Computed values

[PBE0-D3(BJ) on r2SCAN+rVV10 geometries] Y2Si2O7 (amorphous), reaction Y-O + NH3 → Y-NH2 + H-O of one molecule with one Y-O bond, at one 2.26 Å bond picked for a low transition state and for a low product, with the attacked Y bonded to 8 O, and the leaving O to 1 Si and 2 Y at angles of 98° and 141° to the bond (remark: a learned potential made the glass): computed gap of the cell at Γ (before the molecule comes) = 6.71 eV, computed gap of the cell at Γ (with the molecule beside it, before it reacts) = 6.74 eV
[PBE0-D3(BJ) on r2SCAN+rVV10 geometries] amorphous GeS2, reaction S-S + CH3OH → S-OCH3 + H-S of one molecule with one S-S bond, at one 2.06 Å bond picked for a low transition state, with the attacked S bonded to 1 S and 1 Ge, and the leaving S to 1 S and 1 Ge at an angle of 100° to the bond (remark: a learned potential made the glass; the highest of 2 saddles; a higher saddle may lie on the way): computed gap of the cell at Γ (at the transition state) = 2.88 eV
[PBE0-D3(BJ) on r2SCAN+rVV10 geometries] amorphous sp²-bonded BN, reaction B-N + HCl → B-Cl + H-N of one molecule with one B-N bond, at one 1.44 Å bond picked for a low transition state, with the attacked B bonded to 3 N, and the leaving N to 3 B at angles of 106° and 112° to the bond (remark: the glass is a bond-switching model): computed gap of the cell at Γ (before the molecule comes) = 4.03 eV, computed gap of the cell at Γ (with the molecule beside it, before it reacts) = 4.02 eV, computed gap of the cell at Γ (in the product) = 4.03 eV
[PBE0-D3(BJ) on r2SCAN+rVV10 geometries] hydrogenated amorphous silicon carbonitride (SiCN:H) with 21% H (modelled as Si46N32C26H28), reaction Si-C + HCl → Si-Cl + H-C of one molecule with one Si-C bond, at one 1.94 Å bond picked for a low transition state, with the attacked Si bonded to 2 N and 2 C, and the leaving C to 4 Si at angles of 85°, 91° and 134° to the bond (remark: the glass is a bond-switching model; this glass's gap and easiest reactions may be those of defects): computed gap of the cell at Γ (before the molecule comes) = 3.19 eV, computed gap of the cell at Γ (with the molecule beside it, before it reacts) = 3.22 eV, computed gap of the cell at Γ (in the product) = 3.35 eV
[PBE0-D3(BJ) on r2SCAN+rVV10 geometries] amorphous GeSe, reaction Ge-Se + H2 → Ge-H + H-Se of one molecule with one Ge-Se bond, at one 2.4 Å bond picked for a low product, with the attacked Ge bonded to 4 Se, and the leaving Se to 2 Ge at an angle of 94° to the bond (remark: a learned potential made the glass): computed gap of the cell at Γ (before the molecule comes) = 1.97 eV, computed gap of the cell at Γ (with the molecule beside it, before it reacts) = 1.97 eV, computed gap of the cell at Γ (at the transition state) = 1.91 eV, computed gap of the cell at Γ (in the product) = 1.94 eV
[PBE0-D3(BJ) on r2SCAN+rVV10 geometries] amorphous Si28B6P4O75 (BPSG, 3 B : 2 P : 14 Si), reaction P-O + CH3OH → P-OCH3 + H-O of one molecule with one P-O bond, at one 1.58 Å bond picked for a low transition state, with the attacked P bonded to 4 O, and the leaving O to 1 P and 1 Si at an angle of 137° to the bond (remark: the glass is a bond-switching model): computed gap of the cell at Γ (before the molecule comes) = 7.73 eV, computed gap of the cell at Γ (with the molecule beside it, before it reacts) = 7.18 eV, computed gap of the cell at Γ (in the product) = 7.80 eV
[PBE0-D3(BJ) on r2SCAN+rVV10 geometries] La2O3 (amorphous), reaction La-O + HCl → La-Cl + H-O of one molecule with one La-O bond, at one 2.78 Å bond picked for a low transition state and for a low product, with the attacked La bonded to 7 O, and the leaving O to 4 La at angles of 83°, 103° and 163° to the bond (remark: a learned potential made the glass; the molecule falls apart with no barrier): computed gap of the cell at Γ (in the product) = 5.58 eV
[PBE0-D3(BJ) on r2SCAN+rVV10 geometries] Hf2Si2O5N2 (amorphous), reaction Si-O + H2 → Si-H + H-O of one molecule with one Si-O bond, at one 1.61 Å bond picked for a low transition state, with the attacked Si bonded to 3 O and 1 N, and the leaving O to 1 Si and 1 Hf at an angle of 97° to the bond (remark: a learned potential made the glass; the attacked bond doesn't fully break): computed gap of the cell at Γ (in the product) = 5.25 eV
[PBE0-D3(BJ) on r2SCAN+rVV10 geometries] amorphous ZnSnO3, reaction Zn-O + H2 → Zn-H + H-O of one molecule with one Zn-O bond, at one 1.99 Å bond picked as typical, with the attacked Zn bonded to 4 O, and the leaving O to 4 Zn at angles of 90°, 109° and 113° to the bond (remark: a learned potential made the glass; reducing the cations instead may be far more favourable): computed gap of the cell at Γ (in the product) = 3.09 eV
[PBE0-D3(BJ) on r2SCAN+rVV10 geometries] amorphous MgAl2O4, reaction Al-O + HF → Al-F + H-O of one molecule with one Al-O bond, at one 1.73 Å bond picked as typical, with the attacked Al bonded to 4 O, and the leaving O to 2 Al and 2 Mg at angles of 118°, 127° and 130° to the bond (remark: a learned potential made the glass): computed gap of the cell at Γ (before the molecule comes) = 5.84 eV
[r2SCAN+rVV10] Si32C16O48H32 model of organosilicate glass (SiCOH) in which one bridge in four is CH2, reaction Si-O + H2S → Si-SH + H-O of one molecule with one Si-O bond, at one 1.62 Å bond picked as typical, with the attacked Si bonded to 3 O and 1 C, and the leaving O to 2 Si at an angle of 133° to the bond (remark: the glass is a bond-switching model; the attacked bond doesn't fully break): computed gap of the cell at Γ (at the transition state) = 4.18 eV, computed gap of the cell at Γ (in the product) = 4.35 eV
[PBE0-D3(BJ) on r2SCAN+rVV10 geometries] amorphous SiOCN with 11% H (modelled as Si40O40N18C10H14), reaction Si-O + CH3OH → Si-OCH3 + H-O of one molecule with one Si-O bond, at one 1.63 Å bond picked for a low transition state, with the attacked Si bonded to 4 O, and the leaving O to 2 Si at an angle of 144° to the bond (remark: the glass is a bond-switching model): computed gap of the cell at Γ (before the molecule comes) = 6.46 eV, computed gap of the cell at Γ (with the molecule beside it, before it reacts) = 6.43 eV, computed gap of the cell at Γ (at the transition state) = 6.41 eV, computed gap of the cell at Γ (in the product) = 6.45 eV
[PBE0-D3(BJ) on r2SCAN+rVV10 geometries] amorphous SiOₓ with x = 1.5 (modelled as Si44O66), reaction Si-O + NH3 → Si-NH2 + H-O of one molecule with one Si-O bond, at one 1.64 Å bond picked for a low transition state, with the attacked Si bonded to 3 O and 1 Si, and the leaving O to 2 Si at an angle of 141° to the bond (remark: the glass is a bond-switching model): computed gap of the cell at Γ (before the molecule comes) = 4.58 eV, computed gap of the cell at Γ (with the molecule beside it, before it reacts) = 4.57 eV, computed gap of the cell at Γ (at the transition state) = 4.58 eV, computed gap of the cell at Γ (in the product) = 4.58 eV
[r2SCAN+rVV10] Ga2O3 (amorphous), reaction Ga-O + HCl → Ga-Cl + H-O of one molecule with one Ga-O bond, at one 1.79 Å bond picked for a low transition state and for a low product, with the attacked Ga bonded to 4 O, and the leaving O to 2 Ga at an angle of 103° to the bond (remark: a learned potential made the glass; the molecule falls apart with no barrier; the attacked bond doesn't fully break): computed gap of the cell at Γ (in the product) = 2.51 eV
[PBE0-D3(BJ) on r2SCAN+rVV10 geometries] In2O3 (amorphous), reaction In-O + HCl → In-Cl + H-O of one molecule with one In-O bond, at one 2.21 Å bond picked for a low transition state, with the attacked In bonded to 5 O, and the leaving O to 4 In at angles of 91°, 97° and 155° to the bond (remark: a learned potential made the glass; the molecule falls apart with no barrier): computed gap of the cell at Γ (in the product) = 2.96 eV
[PBE0-D3(BJ) on r2SCAN+rVV10 geometries] H12Si108 model of a-Si:H with 10% H, reaction Si-H + NH3 → Si-NH2 + H2 of one molecule with one Si-H bond, at one 1.5 Å bond picked as typical, with the attacked Si bonded to H at 1.50, Si at 2.35, Si at 2.36 and Si at 2.36 Å, and the leaving H to 1 Si (remark: a learned potential made the glass): computed gap of the cell at Γ (before the molecule comes) = 2.44 eV, computed gap of the cell at Γ (with the molecule beside it, before it reacts) = 2.33 eV, computed gap of the cell at Γ (in the product) = 2.42 eV